Within RPBE, interstitial B at the Σ5 (310)[001] symmetric tilt grain boundary in fluorite CoSi2 (solute coverage 1.12 atoms/nm²) (remark: not checked against measurements; a lower structure may exist) is found to have a lowest segregation energy relative to the same kind of site in bulk CoSi2 (negative if bound) of -1.03 eV.